When Al substituting for Ta in ferroelectric LiTaO3 in R3c (1 in 8) is calculated with LAK, the total spin moment per cell is 2 Bohr magnetons and the highest spin magnetic moment among all atomic sites is 0.524 Bohr magnetons.

When the neutral K self-interstitial in potassium manganese selenide K2MnSe2 in Ibam, orthorhombic (30-atom cell) is calculated with DFT (LDA) (remark: not the ground state), the total spin moment per cell is 29 Bohr magnetons and the highest spin magnetic moment among all atomic sites is 4.347 Bohr magnetons.

We ran DFT-r2SCAN on Lu at the Hf position in hafnium pyrovanadate in Pa-3, cubic (1 in 4) and found that its total spin moment per cell is 1 Bohr magnetons and its highest spin magnetic moment among all atomic sites is 0.062 Bohr magnetons.

We ran DFT-r2SCAN on Sb at the Se position (site 2 of 5) in Cd4Zn2Se5Te in P3m1, trigonal (1 in 15) (remark: doubtful) and found that its total spin moment per cell is 0.373 Bohr magnetons and its highest spin magnetic moment among all atomic sites is 0.070 Bohr magnetons.

We ran r2SCAN+rVV10 on Si at the Cu position in 2H delafossite YCuO2 (1 in 8) and found that its total spin moment per cell is 1 Bohr magnetons and its highest spin magnetic moment among all atomic sites is 0.085 Bohr magnetons.

When Mn substituting for Co (next to 6 Co and 6 Cu) in Co4NiCu3 in R-3m (1 in 16) is calculated with DFT-r2SCAN (remark: doubtful), the total spin moment per cell is 32.27 Bohr magnetons.

When a neutral vacancy on the S sublattice (site 1 of 10) in vanadium sulfide V3S5 in P1, triclinic (32-atom cell) is calculated with DFT-r2SCAN (remark: doubtful), the total spin moment per cell is 9.975 Bohr magnetons and the highest spin magnetic moment among all atomic sites is 2.081 Bohr magnetons.

When Cu at the Sn position in 4H-tin disulfide (1 in 8) is calculated with r2SCAN+D3(BJ), the total spin moment per cell is 1 Bohr magnetons and the highest spin magnetic moment among all atomic sites is 0.269 Bohr magnetons.